First-principles data

With RPBE, we obtain for the Σ5 (001) twist grain boundary in bcc Nb (remark: the same calculation in r2SCAN missed its lab check) a grain-boundary energy, γGB of 1.259 J m⁻².
Calculations on the aqueous conversion of [Al(C6H13NO4)(OH)(H2O)4]²⁺ (octahedral, singlet, ligand bound by 1 carboxyl O, protonated at alcohol O ×2 and amine N) to [Al(C6H12NO4)(H2O)2]²⁺ (octahedral, singlet, ligand bound by 2 alcohol OH, 1 amine N and 1 carboxyl O, protonated at coordinated alcohol O ×2) (balanced by liquid water; ligand, in any protonation state: bicinate) with ωB97M-V/SMD//B3LYP-D4 with no outer waters (remark: not checked against measurements) yield a ΔG° at 25 °C of -14.8 kJ/mol.
With r²SCAN+rVV10, we obtain for tricarbonyl(2,3-dimethylbutadiene)ruthenium adsorbed on bare α-MoO3(010) (coverage 0.77 per nm², intact) (remark: the gap nearly closes, so it's sensitive to the cell and method) a q_ads (Bader, net) of 0.17 e and a vacuum energy level shift on adsorption of -0.70 eV.
Calculations on the reaction TaH2Cp2* → TaH2(Cp)* + (Cp)* on Si-terminated TaSi2(10-12) with harmonic transition-state theory on r²SCAN+rVV10//rev-vdW-DF2 (remark: the same calculation in rev-vdW-DF2 missed its lab check on barriers; the surface itself rearranges; the barrier may be far too high, as the path may not begin at the reactant's lowest pose) yield a base-10 logarithm of the per-site reverse rate constant in s⁻¹ at 300 °C and unit coverages of -7.2.
Calculations on the reaction O-H* + Hf(NMe2)4 → O-Hf(NMe2)3* + HNMe2 (first ligand exchange) on 4H-SiC(0001), with one OH on each top Si atom (0.98 nm² cell) with ωB97M-V//r²SCAN+rVV10 (remark: r2SCAN+rVV10 missed its lab check on barriers; a barrierless path may exist; a lower path may exist; includes a rearrangement after desorption; on the hexagonally stacked one of this polytype's two terraces) yield an energetic span δE, max(Ej − Ei) with state j after state i, desorption included of 0.21 eV.
Calculations on vacancy-mediated Ag diffusion in Si2W (#139) (Si-site species + V_Si pair, chemical-potential range cut off by elemental precipitation or spontaneous vacancies, stability against other compounds not imposed) with RPBE on r²SCAN geometries (remark: the same calculation in r2SCAN missed its lab check; may not be converged with the cell's size; diffusion in real samples may be far faster) yield an activation energy for diffusion including vacancy formation in the tungsten-rich limit of 2.19 eV and an activation energy for diffusion including vacancy formation in the silicon-rich limit of 2.64 eV.
With rev-vdW-DF2, we obtain for CH3CO* → CH3* + CO* on Ru(0001) precovered with 13.8 O atoms/nm² (surface cell area 1.02 nm²) (remark: the layer rearranges into a higher form than its reference, and a lower one may exist) a carbon–carbon distance in the transition structure (bond being broken) of 1.86 Å, a transition-state imaginary-mode wavenumber with immobile slab atoms, sign dropped of 387 cm⁻¹, a net adsorbate charge at the transition state from Bader analysis of 0.03 e and a zero-point energy contribution to the forward activation barrier of -0.04 eV.
With LDA, we obtain for calcium- and hafnium-codoped wurtzite AlN, with 16.7% and 16.7% of cation sites occupied, respectively (relaxed lattice parameters and positions (zero stress), one Al32Ca8Hf8N48 SQS, no configurational averaging) (remark: the same calculation in r2SCAN+rVV10 missed its lab check) a thickness coupling coefficient kt² of 14.1 %.
Calculations on the reaction Al* + 3 F* + 3 Zn(C2H5)2(g) → Al vacancy + Al(C2H5)3(g) + 3 ZnF(C2H5)(g) at a top Al atom (originally bonded to 3 F and 3 O) on F-terminated α-Al2O3(0001) (10.2 F/nm²) (rebuilt surface, 1.37 nm² simulation cell) with rev-vdW-DF2//r²SCAN+rVV10 (remark: r2SCAN+rVV10 missed its lab check on which materials etch; the starting site has a lower form; the surface has many rebuilt forms, and lower ones may exist) yield an overall reaction energy, normalised to the number of atoms removed of 6.22 eV.
Calculations on the (N_As–Va_As) defect complex in AsGa (spin-1/2 center with charge 0 and roughly C1 symmetry) with r²SCAN on HSE06 geometries (remark: this charge is never the stable one) yield a total spin-up minus spin-down population of the As atoms of 0.31 electrons, a total spin-up minus spin-down population of the Ga atoms of 0.61 electrons and a total spin-up minus spin-down population of the N atoms of 0.08 electrons.
Calculations on Bi-substituted SiGe (F-43m, 1.56% Bi occupancy on the Ge site, 3.7×10²⁰ cm⁻³) (ordered alloy, periodic dopants in charge state q = 0, undoped lattice parameters from r2SCAN, w/o SOC) with TASK on r²SCAN geometries (remark: the same calculation in HSE06 missed its lab check) yield a calculated ΔEg (undoped host, same electron density, jellium background) of -0.013 eV, an optical effective mass of the undoped host with the same number of electrons added in a jellium background of 0.322 m₀ and a bare plasma frequency ωp of the dopant-free host with equally many electrons in jellium of 1.25 eV.
Calculations on Fe at the Σ3 (111)[1-10] symmetric tilt grain boundary in bcc Mo (one solute atom per 0.69 nm²) with PBEsol (remark: the same calculation in r2SCAN missed its lab check) yield a segregation energy at the most stable site, relative to a substitutional site in bulk Mo (negative = favorable segregation) of -1.22 eV.
Calculations on a single gas-phase pair of neutral Sc and Nb atoms (lowest electronic state found, relative to the separated-atom limit) with scalar-relativistic PBE0 (remark: not checked against measurements) yield a potential energy of interaction with the atoms 0.25 Å apart of 9063.5 eV, a potential energy of interaction with the atoms 0.3 Å apart of 6004.5 eV, a potential energy of interaction with the atoms 0.35 Å apart of 4116.0 eV, a potential energy of interaction with the atoms 0.4 Å apart of 2839.4 eV, a potential energy of interaction with the atoms 0.45 Å apart of 2031.2 eV and a potential energy of interaction with the atoms 0.5 Å apart of 1497.1 eV.
Calculations on Lu-substituted β-Ga2O3 (C2/m, Lu on Ga sites, Lu/(Lu+Ga) = 8.33 at.%, 3.2×10²¹ cm⁻³) (ordered array of neutral impurities, 6 nearest-neighbor O, pure host's r2SCAN lattice, spin-orbit coupling neglected) with HSE06 on r²SCAN geometries (remark: this method missed its lab check) yield a calculated shift in bandgap energy from the undoped to the doped crystal (host-like band edges) of 0.294 eV.
Calculations on the formation of [Ge(HPO4)(OH)4]²⁻ and 2 H2O from [Ge(OH)6]²⁻ and H3PO4 in aqueous solution (ligand, in any protonation state: phosphate) with PBE0-D3(BJ)/SMD//B3LYP-D4 with 12 explicit outer waters (remark: not checked against measurements, and ωB97M-V/SMD's mean absolute error on binding constants is 1.8 log units) yield a log K value for the reaction at 25 °C of 9.2.
Calculations on the B_N defect in GaN (each chemical potential set to the energy per atom of the pure element) with r²SCAN with HSE06 band edges (remark: not checked against measurements) yield a defect formation energy E^f for a mid-gap Fermi level of 5.16 eV and an energetically most favorable charge state, Fermi level halfway between VBM and CBM of 0.00 e.
With a mean-field microkinetic model on r²SCAN+rVV10//rev-vdW-DF2 (worse than guessing on published processes), we obtain for thermal ALD of Rh on Rh(211) using Rh(acac)3 and H2 (doses: 10 Pa for 2 s then 100 Pa for 10 s, with 5 s purges, acac: acetylacetonate) (remark: this model missed its lab check; every site acts as a step edge in the model; the model has no sink for the precursor's carbon, so any that stays limits growth; saturation is unsure, as dense layers rebuild the surface; the slab's lower magnetic state isn't used) a low-temperature edge of the ALD window for temperatures scanned from 50 to 400 °C of 250 °C.
Calculations on a single Ni adatom on free-standing pristine graphene under 6% biaxial tensile strain (transition-state structure for through-plane migration across the sheet) with r²SCAN+rVV10 yield a perpendicular distance from the mid-plane of the sheet of 0.66 Å, a QTAIM charge of Ni of 0.63 e, a μ_Ni (Hirshfeld) of 0.00 μ_B, a total magnetic moment of 0 μ_B, a nearest-neighbor Ni–C distance of 1.78 Å and an energy required to deform the sheet of 5.79 eV.
With RPBE on rescaled r²SCAN geometries, we obtain for C trapped at a vacancy of Ru in RuSi (Pm-3m) (C next to 2 Si and 3 Ru, including the vacancy's formation, C taken from diamond, removed Ru referred to the pure element) (remark: not checked against measurements) an E_sol (no ZPE) of 4.24 eV.
With DD-r²SCAN + one-dimensional multiphonon theory with HSE06 coupling, we obtain for the (Hf_In–Va_O) defect complex in GaInO4Zn (#10) (In and O sites in an ordered cation arrangement, the In site with 6 O neighbours (mean distance 2.19 Å), the O site with 3 In + 1 Zn (mean distance 2.12 Å), net moment of 1 μB in charge state +2 and 0 μB in charge state +1, taking the metastable configuration of charge state +2) (remark: one charge is never the lowest (negative U); the pair isn't bound at some charges; one vibration describes it poorly; from an extrapolated curve; near or past the s-wave limit, so it only shows fast capture; such values missed their lab check badly, and real capture can be far faster) a direct multiphonon electron capture cross-section at 300 K, charge state +2 of 7.9e-12 cm².
Calculations on the gas-phase abstraction Rh(MeCp)(chd) + H → Rh(cyclo[C(CH2)CHCHCHCH])(chd) + H2 (chd: 1,3-cyclohexadiene) with PBE0-D3(BJ)//ωB97X-D3(BJ) (remark: the same calculation in ωB97M-V missed its lab check on activation energies) yield an enthalpy of activation at 298 K (doublet pathway, from separated reactants) of 12.1 kJ/mol.
With ωB97M-V//ωB97X-D3(BJ), we obtain for dissociative ionization of gaseous SiOBr into SiO + Br⁺ + 2 e⁻ by electron impact (remark: not checked against measurements) a thermochemical threshold at 0 K of 12.75 eV.
With scalar-relativistic LDA, we obtain for a single gas-phase pair of neutral Cl and Lu atoms (lowest electronic state found, relative to the separated-atom limit) (remark: not checked against measurements) a potential energy of interaction with the atoms 0.7 Å apart of 520.0 eV, a potential energy of interaction with the atoms 0.8 Å apart of 318.9 eV, a potential energy of interaction with the atoms 0.9 Å apart of 197.8 eV, a potential energy of interaction with the atoms 1 Å apart of 123.7 eV, a potential energy of interaction with the atoms 1.1 Å apart of 79.22 eV and a potential energy of interaction with the atoms 1.2 Å apart of 51.54 eV.
Calculations on Al2ILa2 (#194) (crystal structure from r2SCAN) with HSE06 (remark: without dispersion, so weakly bound layers or chains may lie too far apart) yield an average Fermi velocity of 5.96 ×10⁵ m/s.